First-principles data

At the RS-DDH level, Mg3HgZn2Te6 (space group P3m1) shows a computed widest gap in the density of states around E_F of 1.615 eV and a computed energy gap between occupied and unoccupied states of 1.615 eV.

According to optB86b-vdW, F incorporated on the P sublattice in hexagonal MoP (25% F doping) has an average DOS within approximately ±0.4 eV of the Fermi level of 0.537 states/eV per atom.

At the DFT-PBEsol level, a neutral missing Mn atom (8-fold site) in Mn4FeGe3 (space group P-31m) (32-atom simulation cell) shows an average DOS within approximately ±0.4 eV of the Fermi level of 0.729 states/eV per atom, a spin polarisation of the electronic states near the Fermi level of -27.07 %, a total magnetization of the cell of 46.34 μB and a maximum local spin moment of 2.961 μB.

At the HSEsol level, Hf2CSe MAX phase (11-20) (d_slab = 8.5 Å) (remark: doubtful: it includes the strain energy of another functional's geometry) shows a specific surface energy of 2.5 J m-2.

At the DFT-r2SCAN level, a neutral Ga antisite on the Ge site in La3FeGa3Ge2 (space group P31m) (27-atom simulation cell) shows an average DOS within approximately ±0.4 eV of the Fermi level of 0.512 states/eV per atom.

According to PBEsol+DMFT, Mo12Co3Ir (space group Fm-3) has a long-time d-shell moment in the paramagnet (maximum over sites) of 0.622 μB, a largest unscreened (instantaneous) d-shell local moment of 1.768 μB and a quasiparticle mass enhancement of 1.422.

At the OFR2 level, CrPd14Te (space group P4/mmm) shows an average DOS within approximately ±0.4 eV of the Fermi level of 1.272 states/eV per atom, a spin polarisation of the electronic states near the Fermi level of 17.14 % and a maximum local spin moment of 3.256 μB.

At the DFT-HSE06 level, SrLaZn2Si2 (11-20) (space group P-3m1) (d_slab = 6.3 Å) shows an E_vac − E_F of 3.6 eV.

At the DFT (LDA) level, a freestanding sheet of ScBiSb2Se6 (remark: doubtful) shows an E_vac − E_VBM of 5.6 eV.

At the DFT-r2SCAN level, Si substituting for As (next to 2 Al and 2 In) in In4AlPAs4 (space group I-4m2) (1 in 12) shows a computed widest gap in the density of states around E_F of 0.604 eV and a computed energy gap between occupied and unoccupied states of 0.000 eV.

According to rVV10, a freestanding sheet of TlCuS (space group P4/nmm) (1-layer) has an electron affinity of 2.8 eV.

At the vdW-DF2 level, Cr incorporated on the Si sublattice in cubic perovskite SrSiO3 (substituted fraction x = 1/8) shows a total magnetization of the cell of 1.998 μB and a maximum local spin moment of 1.974 μB.